crystal, functional, result
"Si(001)/SiO2 interface (model A, ε = +0.7%) with Si hopping via O-Si⁴⁺-O around site 8 (θ(Si-O-Si) = 134°, 125°)", PET-MAD (a learned potential), E_mig 0.73 eV
chemisorbed O on 1 ML Pt/Ru(0001) after dosing 1000 L of O2 at 450 K, BEEF-vdW (VASP), ΔE_ads for the last O atoms to adsorb -0.30 eV; average adsorption energy per O atom -0.25 eV
"H hopping along Si²⁺-O-Si³⁺ at a Si(110)/SiO2 interface, model D (across 12: Si-O-Si 134°)", HSE06, formation energy (reference: atom in c-Si) -0.46 eV
"B substituting for Si in plane 4 (site 1, 4 Si neighbors) at the a-Ti0.50Si0.50/Si interface, sample 23", HSE06 + SOC, E_seg relative to the bulk -0.69 eV; change in electron Schottky barrier height 0.740 eV
Mo Σ13(134) GB with the atom at its compressed site removed (2× supercell), r2SCAN, average segregation energy per defect -0.208 eV; GB energy 2.845 J/m2; excess free volume 0.458 Å
insertion reaction of BCl with the H3C–SiH3 σ bond, CCSD(T) at the basis limit, barrier to insertion 99.85 kJ mol⁻¹; energy of reaction -241.53 kJ mol⁻¹; singlet-to-triplet excitation energy of the inserting species 247.59 kJ mol⁻¹
COF2 leaving F2(H3SiO)Si-OCF3, "MP2 (Psi4, basis: jun-cc-pV(Q+d)Z)", activation energy 1.417 eV
"O2 on a monolayer of Rh on Ir(111), bare", BEEF-vdW (VASP), O2 dissociation energy barrier ΔE‡ 0.00 eV; O2 dissociative chemisorption energy -3.47 eV; work function before O2 adsorption 5.21 eV
"oxygen diffusion along the O–Si⁴⁺–O pathway around site 60 in a-SiO2 model C (∠Si–O–Si = 131°, 129°)", "HSE06 (CP2K, on a learned potential's structure, auxiliary basis: admm-tz2p)", E_mig 2.84 eV
adsorbed oxygen on the (111) face of rhodium held at a strain of -2% and exposed to 10 L of O2 at T = 450 K, BEEF-vdW (VASP), ΔE_ads for the last O atoms to adsorb -1.11 eV; average adsorption energy per O atom -1.60 eV
Cu Σ27(115) with a vacancy V_Cu at the loose GB site, "r2SCAN (our DFT code, on a learned potential's structure)", specific resistance γR 0.408 fΩ m²
O adsorbed on monolayer Os on Au(111) under -1% strain, "r2SCAN (VASP, free layers: 2, k points: 12, layers: 4)", O adsorption energy at 1/4 ML coverage -4.00 eV
Σ5(310) grain boundary of Cu doped interstitially with S at site 1, "r2SCAN (our DFT code, on a learned potential's structure, mesh ang: 28, transmission mesh ang: 130)", specific resistance γR 0.92 fΩ m²